DFT results

N2 O1 Si2 in Cmc2_1, substitutional hafnium impurity at the silicon site by HSE06 (remark: this charge state isn't settled) => distance from the Hf atom to its nearest neighbour, O (charge 0) 1.91 Å, displacement of the Hf atom from the lattice site (charge 0) 0.21 Å, distance from the Hf atom to its nearest neighbour, O (charge -2) 2.03 Å, displacement of the Hf atom from the lattice site (charge -2) 0.48 Å
sapphire (Al2O3), substitutional hafnium impurity at the aluminum site by HSE06 => distance from the Hf atom to its nearest neighbour, O (charge +1) 1.98 Å, displacement of the Hf atom from the lattice site (charge +1) 0.12 Å, distance from the Hf atom to its nearest neighbour, O (charge 0) 2.01 Å, displacement of the Hf atom from the lattice site (charge 0) 0.16 Å, distance from the Hf atom to its nearest neighbour, O (charge -1) 2.02 Å, displacement of the Hf atom from the lattice site (charge -1) 0.26 Å